First-principles data

DFT-LDA gives cobalt disilicide (space group Fm-3m) (keeping the RuSi2 lattice) a density of states within about 0.2 eV of the Fermi energy of 0.506 states/eV per atom, a Fermi velocity averaged over the Fermi surface of 5.672 10⁵ m/s and a maximum spin magnetic moment on a single atom of 0.000 μ_B.
DFT-LDA gives LaNi2Sn2 (space group I4/mmm) a density of states within about 0.2 eV of the Fermi energy of 0.764 states/eV per atom.
RPBE predicts that RuCo2Ni3Si3 (space group Amm2) (keeping the RuPd2Ni3Si3 lattice) has a density of states within about 0.2 eV of the Fermi energy of 0.820 states/eV per atom, a spin polarisation of the electronic states near the Fermi level of -31.70 % and a maximum spin magnetic moment on a single atom of 0.866 μ_B.
r2SCAN meta-GGA gives Sr2TiRuO6 (space group P4/mmm) a density of states within about 0.2 eV of the Fermi energy of 0.362 states/eV per atom.
r2SCAN meta-GGA predicts that Ga2Ta3 (space group P4/mbm) has a density of states within about 0.2 eV of the Fermi energy of 0.285 states/eV per atom.
DFT (PBEsol) predicts that platinum silicide (space group P6_3/mmc) has a density of states within about 0.2 eV of the Fermi energy of 0.361 states/eV per atom and a Fermi velocity averaged over the Fermi surface of 8.733 10⁵ m/s.
DFT (PBEsol) gives W3Mo2 (space group C2/m) ((001)-plane biaxial strain: -1.6%) a density of states within about 0.2 eV of the Fermi energy of 0.522 states/eV per atom, an energy difference ΔE with respect to the unstrained lattice of 14.97 meV per atom and an average in-plane stress (tensile positive) of -9.595 GPa.
WC predicts that TaNbC2 (space group P-6m2) has a density of states within about 0.2 eV of the Fermi energy of 0.810 states/eV per atom and a Fermi velocity averaged over the Fermi surface of 3.406 10⁵ m/s.
DFT (PBEsol) gives Sb2GaPAs2 (space group Immm) (at 2 GPa) a density of states within about 0.2 eV of the Fermi energy of 0.378 states/eV per atom.
DFT (PBE) gives rhombohedral Bi (space group R-3m) (at 3 GPa) (remark: doubtful) a density of states within about 0.2 eV of the Fermi energy of 0.064 states/eV per atom, a free-carrier plasma energy averaged over all directions of 2.210 eV, an intraband plasma energy for polarisation parallel to the basal plane of 2.412 eV, an intraband plasma energy for polarisation parallel to the c axis of 1.738 eV, a ρ × λ (directional average) of 85.07 10⁻¹⁶ Ω m² and an in-plane ρλ product of 73.96 10⁻¹⁶ Ω m².
AM05 predicts that Mg3Cu3As4 (space group P-43m) has a density of states within about 0.2 eV of the Fermi energy of 0.502 states/eV per atom.
RPBE predicts that VN (space group P63mc) has a density of states within about 0.2 eV of the Fermi energy of 0.510 states/eV per atom and a Fermi velocity averaged over the Fermi surface of 2.170 10⁵ m/s.
DFT (PBE) gives CuIn4 (space group I4/mmm) (+1% uniaxial strain along [001]) a density of states within about 0.2 eV of the Fermi energy of 0.409 states/eV per atom and a uniaxial tensile stress (negative in compression) of 0.134 GPa.
MS2 predicts that GaBAsSb (space group P3m1) has a density of states within about 0.2 eV of the Fermi energy of 0.391 states/eV per atom and a Fermi velocity averaged over the Fermi surface of 8.693 10⁵ m/s.
PBEsol+SOC gives zirconium nitride (space group Fm-3m) (keeping the TiN lattice) a density of states within about 0.2 eV of the Fermi energy of 0.256 states/eV per atom and a Fermi velocity averaged over the Fermi surface of 12.31 10⁵ m/s.
optB88-vdW predicts that Ti4CN3 (space group C2/m) has a density of states within about 0.2 eV of the Fermi energy of 0.375 states/eV per atom.
DFT (PBEsol) gives TaNb3N4 (space group P-6m2) (uniaxial strain ∥ [0001]: -0.75%) a density of states within about 0.2 eV of the Fermi energy of 0.098 states/eV per atom, an energy difference ΔE with respect to the unstrained lattice of 1.562 meV per atom and a uniaxial tensile stress (negative in compression) of -5.878 GPa.
GFN1-xTB (tight binding) gives SiGe (space group P6_3/mmc) a density of states within about 0.2 eV of the Fermi energy of 0.460 states/eV per atom, a Fermi velocity averaged over the Fermi surface of 6.459 10⁵ m/s and a ΔE relative to the WZ phase of 355.2 meV per atom.
rev-vdW-DF2 predicts that SiAs2CSe5 (space group P3m1) (remark: doubtful) has a density of states within about 0.2 eV of the Fermi energy of 0.254 states/eV per atom.
DFT (PBEsol) predicts that an ultrathin sheet of TiVSe2Te2 (+1% in-plane biaxial strain) has a density of states within about 0.2 eV of the Fermi energy of 0.555 states/eV per atom, a spin polarisation of the electronic states near the Fermi level of 45.36 %, a maximum spin magnetic moment on a single atom of 1.203 μ_B, an energy difference ΔE with respect to the unstrained lattice of 1.367 meV per atom and a mean in-plane 2D stress (positive = tensile) of 0.658 N/m.
DFT-LDA predicts that an ultrathin sheet of ReSSe (keeping the WSSe lattice) has a density of states within about 0.2 eV of the Fermi energy of 1.039 states/eV per atom.
DFT (PBEsol) predicts that Pb3SiGe4 (space group P3m1) has a density of states within about 0.2 eV of the Fermi energy of 0.158 states/eV per atom.
DFT-LDA gives WPtGe (space group P-62m) a density of states within about 0.2 eV of the Fermi energy of 0.698 states/eV per atom.
DFT (PBEsol) predicts that α-tantalum has a density of states within about 0.2 eV of the Fermi energy of 1.310 states/eV per atom, a Fermi velocity averaged over the Fermi surface of 6.112 10⁵ m/s, a modulus of rigidity (Hill average) of 72.49 GPa, a modulus of elasticity (Hill average) of 194.9 GPa, a c11 of 288.2 GPa and a c12 of 169.0 GPa. Measurements on it find a shear modulus of 70 GPa, a Young's modulus of 190 GPa (wire, 0.08 mm diameter), a C11 of 260.2 GPa (bcc, 298 K) and a C12 of 154.46 GPa (cubic, single crystal, 298 K).
vdW-DF-C09 gives indium phosphide (space group P4/mmm) (remark: doubtful) a density of states within about 0.2 eV of the Fermi energy of 0.511 states/eV per atom and a Fermi velocity averaged over the Fermi surface of 10.49 10⁵ m/s.
DFT-LDA gives LaAuAl3 (space group I4mm) (external pressure of 1.5 GPa) a density of states within about 0.2 eV of the Fermi energy of 0.246 states/eV per atom.
DFT (PBE) gives PtNiGeSi (space group Pm) (+3% biaxial strain in the (001) plane, other dimensions held) a density of states within about 0.2 eV of the Fermi energy of 0.361 states/eV per atom, an energy difference ΔE with respect to the unstrained lattice of 26.07 meV per atom and an average in-plane stress (tensile positive) of 8.913 GPa.
DFT (PBEsol) gives SiTa (space group I-4m2) a density of states within about 0.2 eV of the Fermi energy of 0.542 states/eV per atom.
DFT (PBEsol) gives Sr2HfRuO6 (space group C2/m) ((100)-plane biaxial strain: -1%) a density of states within about 0.2 eV of the Fermi energy of 0.265 states/eV per atom, a spin polarisation of the electronic states near the Fermi level of -90.69 %, a maximum spin magnetic moment on a single atom of 1.378 μ_B, an energy difference ΔE with respect to the unstrained lattice of 3.692 meV per atom and an average in-plane stress (tensile positive) of -4.479 GPa.
DFT (PBE) predicts that an ultrathin sheet of manganese phosphorus triselenide (remark: not the ground state) has a density of states within about 0.2 eV of the Fermi energy of 0.410 states/eV per atom, a spin polarisation of the electronic states near the Fermi level of 55.56 % and a maximum spin magnetic moment on a single atom of 4.016 μ_B.
MS2 gives WSi3C4 (space group P3m1) a density of states within about 0.2 eV of the Fermi energy of 0.264 states/eV per atom.
DFT (PBE) gives Nb3Mo4 (space group C2/m) a density of states within about 0.2 eV of the Fermi energy of 0.540 states/eV per atom.